Calculated properties

BaNb2N4 [Cc] was studied in r2SCAN shifted to the HSE06 gap, where its photon energy at which the direct absorption coefficient reaches 1 μm⁻¹ equals 3.37 eV, its theoretical absorption onset relative to the band gap equals 0.20 eV, its photon energy at which the direct absorption coefficient reaches 10 μm⁻¹ equals 3.52 eV, its direct absorption coefficient at 589 nm equals 0.00 per μm and its maximum theoretical PV efficiency for a 0.5-micrometer-thick absorber (direct absorption only) equals 1.8 %. CsFeMo2O8 [P-3m1] was studied in r2SCAN+U shifted to the HSE06 gap, where its photon energy at which the direct absorption coefficient reaches 1 μm⁻¹ equals 4.06 eV, its theoretical absorption onset relative to the band gap equals 0.18 eV, its photon energy at which the direct absorption coefficient reaches 10 μm⁻¹ equals 4.34 eV, its direct absorption coefficient at 589 nm equals 0.00 per μm and its maximum theoretical PV efficiency for a 0.5-micrometer-thick absorber (direct absorption only) equals 0.0 %. Within r2SCAN+rVV10 shifted to the HSE06 gap, C18H14Cl2OTi [P-1] is found to have a photon energy at which the direct absorption coefficient reaches 1 μm⁻¹ of 3.26 eV, a theoretical absorption onset relative to the band gap of 0.03 eV, a photon energy at which the direct absorption coefficient reaches 10 μm⁻¹ of 3.48 eV, a direct absorption coefficient at 589 nm of 0.00 per μm and a maximum theoretical PV efficiency for a 0.5-micrometer-thick absorber (direct absorption only) of 2.2 %. alpha-AlH8KN4 was studied in r2SCAN shifted to the HSE06 gap, where its photon energy at which the direct absorption coefficient reaches 1 μm⁻¹ equals 4.94 eV, its theoretical absorption onset relative to the band gap equals 0.51 eV, its photon energy at which the direct absorption coefficient reaches 10 μm⁻¹ equals 6.08 eV, its direct absorption coefficient at 589 nm equals 0.00 per μm and its maximum theoretical PV efficiency for a 0.5-micrometer-thick absorber (direct absorption only) equals 0.0 %. Within r2SCAN shifted to the HSE06 gap, trigonal CdHfO6Te [P-31c, no. 163] is found to have a photon energy at which the direct absorption coefficient reaches 1 μm⁻¹ of 4.44 eV, a theoretical absorption onset relative to the band gap of 0.50 eV, a photon energy at which the direct absorption coefficient reaches 10 μm⁻¹ of 5.25 eV, a direct absorption coefficient at 589 nm of 0.00 per μm and a maximum theoretical PV efficiency for a 0.5-micrometer-thick absorber (direct absorption only) of 0.0 %. trigonal AgH6KPt [P312, no. 149] was studied in r2SCAN shifted to the HSE06 gap, where its photon energy at which the direct absorption coefficient reaches 1 μm⁻¹ equals 3.87 eV, its theoretical absorption onset relative to the band gap equals 0.86 eV, its photon energy at which the direct absorption coefficient reaches 10 μm⁻¹ equals 4.01 eV, its direct absorption coefficient at 589 nm equals 0.00 per μm and its maximum theoretical PV efficiency for a 0.5-micrometer-thick absorber (direct absorption only) equals 0.1 %. Within r2SCAN+U+rVV10 shifted to the HSE06 gap, VBr2·2H2O [C2/m] is found to have a photon energy at which the direct absorption coefficient reaches 1 μm⁻¹ of 4.98 eV, a theoretical absorption onset relative to the band gap of 1.05 eV, a photon energy at which the direct absorption coefficient reaches 10 μm⁻¹ of 5.73 eV, a direct absorption coefficient at 589 nm of 0.00 per μm and a maximum theoretical PV efficiency for a 0.5-micrometer-thick absorber (direct absorption only) of 0.0 %. Within r2SCAN shifted to the HSE06 gap, orthorhombic K2TeO4 (potassium tellurate) [Fddd, no. 70] is found to have a photon energy at which the direct absorption coefficient reaches 1 μm⁻¹ of 5.03 eV, a theoretical absorption onset relative to the band gap of 0.33 eV, a photon energy at which the direct absorption coefficient reaches 10 μm⁻¹ of 5.44 eV, a direct absorption coefficient at 589 nm of 0.00 per μm and a maximum theoretical PV efficiency for a 0.5-micrometer-thick absorber (direct absorption only) of 0.0 %. orthorhombic F4GeNi [Pmn21, no. 31] was studied in r2SCAN+U shifted to the HSE06 gap, where its photon energy at which the direct absorption coefficient reaches 1 μm⁻¹ equals 5.17 eV, its theoretical absorption onset relative to the band gap equals 0.04 eV, its photon energy at which the direct absorption coefficient reaches 10 μm⁻¹ equals 5.66 eV, its direct absorption coefficient at 589 nm equals 0.00 per μm and its maximum theoretical PV efficiency for a 0.5-micrometer-thick absorber (direct absorption only) equals 0.0 %. CuH2C10O4F12 [P-1] was studied in r2SCAN+rVV10 shifted to the HSE06 gap, where its photon energy at which the direct absorption coefficient reaches 1 μm⁻¹ equals 4.33 eV, its theoretical absorption onset relative to the band gap equals 0.55 eV, its photon energy at which the direct absorption coefficient reaches 10 μm⁻¹ equals 4.64 eV, its direct absorption coefficient at 589 nm equals 0.00 per μm and its maximum theoretical PV efficiency for a 0.5-micrometer-thick absorber (direct absorption only) equals 0.0 %. rhombohedral Mg2MoO6Ta [R3, no. 146] was studied in r2SCAN+U shifted to the HSE06 gap, where its photon energy at which the direct absorption coefficient reaches 1 μm⁻¹ equals 3.15 eV, its theoretical absorption onset relative to the band gap equals 0.05 eV, its photon energy at which the direct absorption coefficient reaches 10 μm⁻¹ equals 3.39 eV, its direct absorption coefficient at 589 nm equals 0.00 per μm and its maximum theoretical PV efficiency for a 0.5-micrometer-thick absorber (direct absorption only) equals 3.0 %. Within r2SCAN+rVV10 shifted to the HSE06 gap, monoclinic Ca2Cl8PuRb [P2/m, no. 10] is found to have a photon energy at which the direct absorption coefficient reaches 1 μm⁻¹ of 5.99 eV, a theoretical absorption onset relative to the band gap of 2.38 eV, a photon energy at which the direct absorption coefficient reaches 10 μm⁻¹ of 6.11 eV, a direct absorption coefficient at 589 nm of 0.00 per μm and a maximum theoretical PV efficiency for a 0.5-micrometer-thick absorber (direct absorption only) of 0.0 %.